First-principles data

hydroxyl-covered anatase TiO2(001) with a terminal OH density of 4.7 × 10¹⁴ cm⁻², O atom (in C8H19O3Ti; bonded to H and Ti, and to Ti of the surface; donating an H bond to O) of the adsorbed product of the step O-Ti(OtBu)3* + H2O → O-Ti(OH)(OtBu)2* + tBuOH (earlier: Ti(OtBu)4 binds at O-H and loses OtBu as tBuOH), adsorbate coverage of 0.78 per nm²; r²SCAN ΔSCF on r²SCAN+rVV10 geometries (remark: not checked against measurements; the real surface's full reconstruction is left out; the product may have lower forms); ΔBE(O 1s) vs. gas-phase H2O (reference O bonded to 2 H) -2.99 eV; initial-state component of the O 1s binding energy shift with respect to O coordinated by 2 H atoms in gaseous H2O 0.87 eV; screening term in ΔE_B(O 1s) relative to O bound to 2 H in H2O(g) -3.86 eV
non-crystalline Ga-Zn oxide of metal composition Ga:Zn = 2:1, O atom (neighbours Ga at 1.83 Å (which has 4 O), Ga at 1.85 Å (4 O), Zn at 1.98 Å (4 O)), quenched, defect-free, sample ID 6; LAK ΔSCF on r²SCAN geometries (remark: not checked against measurements; a learned potential made the glass); ΔE_B(O 1s) with respect to the pristine-film O average 0.09 eV
baddeleyite (zirconia), La_Zr-Nb_Zr pair, charge 0, atom: O with 1 Nb at 1.88 Å, 1 Zr at 2.20 Å and 1 La at 2.32 Å, 1.9 Å from the defect; HSE06 ΔSCF on r²SCAN geometries (remark: such values missed their lab check); O 1s core-level shift relative to the same site in the perfect crystal 0.18 eV; O 1s binding energy minus its site-averaged value in the defect-free lattice -0.07 eV
a-InGaZnO (In:Ga:Zn = 3:2:1), O atom (neighbours Ga at 1.88 Å (which has 4 O), Ga at 1.93 Å (4 O), In at 2.13 Å (6 O); 1.45 Å from the defect) at an O vacancy (charge +2; the missing O was bonded to 1 In and 2 Ga; nearest metals Ga at 1.7 Å, In at 2.3 Å, Ga at 2.9 Å, Ga at 3.0 Å and In at 3.5 Å); r²SCAN ΔSCF (remark: not checked against measurements; a learned potential made the glass; without the cell's charged background, about 0.2 eV higher per unit of positive charge); ΔE_B(O 1s) with respect to the pristine-film O average 0.71 eV
bare h-La2O3(0001), surface O atom (bonded to O and 4 La; 2.3 Å below the adsorbate-free surface's top heavy atom) beside reacted XeF2 (split into Xe (on La) and 2 × F (on La)), adsorbate coverage of 0.83 per nm²; r²SCAN ΔSCF on r²SCAN+rVV10 geometries (remark: its lab check passed, but had no case like this; the substrate's O line converged slowly; other products may be lower; a little less sure, as it converged slowly); O 1s CLS relative to the substrate component 2.98 eV; final-state (screening) contribution to the O 1s binding energy shift from the substrate line 0.49 eV
a-SiO2 on monolayer MoS2, O atom (bonded to 2 Si at 1.61 Å with an angle of 137°; 5.3 Å from the defect's centre; 6.5 Å into the amorphous SiO2 from the interface) at an O vacancy (charge 0; 1.8 Å into the amorphous SiO2 from the interface) in a stack; HSE06 ΔSCF on HSE06+D3(BJ) geometries (remark: atoms' shifts narrowly missed their lab check; one small model of the interface); O 1s CLS vs. mean BE inside defect-free a-SiO2 0.05 eV
amorphous HfO2 on an amorphous SiO2 substrate, O atom (bonded to 3 Hf at 2.05 to 2.37 Å; 5.3 Å from the defect's centre; 2.5 Å into the amorphous HfO2 from the interface) at interstitial H (charge -1; 1.8 Å into the amorphous SiO2 from the interface) in a stack; PBEsol ΔSCF on HSE06 geometries (remark: atoms' shifts narrowly missed their lab check; one small model of the interface); change in the same atom's O 1s binding energy on introducing the defect -0.12 eV; initial-state component of the O 1s CLS vs. the same atom in the defect-free cell -0.14 eV; screening part of the defect-induced O 1s core-level shift (same atom, with vs. without the defect) 0.02 eV
amorphous In-Ga-Zn oxide (In:Ga:Zn = 1:3:6), O atom (of a hydroxyl; neighbours Zn at 1.96 Å (which has 3 O), In at 2.12 Å (6 O); H at 0.984 Å; 0.98 Å from the defect) at interstitial H (charge -1; as a hydroxyl; nearest metals Zn at 2.3 Å, Zn at 2.3 Å, Zn at 2.6 Å, Zn at 2.7 Å and In at 2.8 Å); LAK ΔSCF on r²SCAN geometries (remark: a learned potential made the glass; metals trap two of the electrons, and in HSE06 such forms are almost never as stable as charge +1; without the cell's charged background, about 0.2 eV higher per unit of positive charge); ΔE_B(O 1s) with respect to the pristine-film O average 0.48 eV
SiO2 on Si(001) with 1.5% biaxial tension, O atom (bonded to 2 Si at 1.60 to 1.62 Å with an angle of 149°; 4.3 Å from the defect's centre; 4.2 Å into the amorphous SiO2 from the other interface) at interstitial H (charge -1; 5.3 Å into the amorphous SiO2 from the interface) in a stack; HSE06 ΔSCF (remark: atoms' shifts narrowly missed their lab check; one small model of the interface); O 1s CLS vs. mean BE inside defect-free a-SiO2 -0.79 eV
a-InGaZnO (In:Ga:Zn = 2:3:1), O atom (neighbours Zn at 1.93 Å (which has 4 O), In at 2.10 Å (5 O), In at 2.16 Å (5 O); 2.26 Å from the defect) at an O vacancy holding one H (charge +1; as H on metal; the missing O was bonded to 2 In and 1 Ga; nearest metals Ga at 1.9 Å, In at 1.9 Å, In at 2.5 Å, Ga at 2.9 Å and Zn at 3.0 Å); r²SCAN ΔSCF (remark: not checked against measurements; a learned potential made the glass; without the cell's charged background, about 0.2 eV higher per unit of positive charge); ΔE_B(O 1s) with respect to the pristine-film O average 0.23 eV
a-InGaZnO (In:Ga:Zn = 1:4:1), O atom (neighbours Ga at 1.83 Å (which has 4 O), Ga at 1.85 Å (4 O), In at 2.24 Å (5 O); 2.34 Å from the defect) at an O vacancy (charge +2; the missing O was bonded to 2 Ga and 1 Zn; nearest metals Ga at 2.1 Å, Ga at 2.4 Å, Ga at 2.8 Å, Ga at 3.0 Å and Zn at 3.2 Å); HSE06 ΔSCF on r²SCAN geometries (remark: not checked against measurements; a learned potential made the glass; without the cell's charged background, about 0.2 eV higher per unit of positive charge); ΔE_B(O 1s) with respect to the pristine-film O average 0.57 eV
monoclinic HfO2 (P21/c), Al on Hf's site next to W on Hf's site, charge +1, atom: O with 1 W at 1.90 Å, 2 Hf at 2.14 to 2.20 Å and 1 O at 2.42 Å, 1.9 Å from the defect; HSE06 ΔSCF on r²SCAN geometries (remark: such values missed their lab check); O 1s core-level shift relative to the same site in the perfect crystal 0.39 eV; O 1s binding energy minus its site-averaged value in the defect-free lattice 0.65 eV